Task: estimate the r2SCAN result for Zn2K3F9 (P-3m1).
Answer: unscreened Drude plasma frequency ħω_p 1.01 eV, minimum principal-axis bare plasma energy ħω_p,min 0.44 eV, lowest plasmon energy 1.31 eV, spectral width of the transmission window above the plasmon 0.00 eV, total solar absorptance of an opaque surface 79 % and light transmittance τ_v of a 10 nm layer 94 %

Task: estimate the r2SCAN result for ordered Sr0.5Ca0.5Au2Sn (R-3m).
Answer: unscreened Drude plasma frequency ħω_p 4.89 eV, minimum principal-axis bare plasma energy ħω_p,min 4.19 eV, lowest plasmon energy 11.77 eV, quasi-static Q_LSPR (−ε_1/ε_2) at 633 nm 1.3, total solar absorptance of an opaque surface 27 % and light transmittance τ_v of a 10 nm layer 35 %

Q: What does r2SCAN give for W2PdPt3 (Pmm2)?
A: The unscreened Drude plasma frequency ħω_p is 5.64 eV, the minimum principal-axis bare plasma energy ħω_p,min is 3.53 eV, the lowest plasmon energy is 20.19 eV, the total solar absorptance of an opaque surface is 39 %, the light transmittance τ_v of a 10 nm layer is 15 % and the spectral extent of optical hyperbolicity is 0.12 eV.

Q: What does r²SCAN+rVV10 give for Ba2RhPt (R3m)?
A: The unscreened Drude plasma frequency ħω_p is 2.28 eV, the minimum principal-axis bare plasma energy ħω_p,min is 1.53 eV, the lowest plasmon energy is 6.94 eV, the interband absorption edge is 0.31 eV, the total solar absorptance of an opaque surface is 55 % and the light transmittance τ_v of a 10 nm layer is 33 %.